Calculated properties

H interstitial at the (110) twin boundary of MnP-type NiSi, solute coverage 1.47 atoms/nm² / r²SCAN (remark: not checked against measurements) / segregation energy at the most favourable site relative to the corresponding bulk NiSi site, negative if bound -0.06 eV